[r2SCAN+rVV10] CsIn2Sb2(0 1 5) (space group Immm): vacuum work function = 3.35 eV
[r²SCAN] shandite-type Pd3Pb2S2(01-15): vacuum work function = 4.51 eV
[r²SCAN] Ta3C2(0001) (space group P-3m1): vacuum work function = 4.91 eV
[r²SCAN] LaFe3IrSb12(12-32) (space group R-3), NM calculation: vacuum work function = 4.24 eV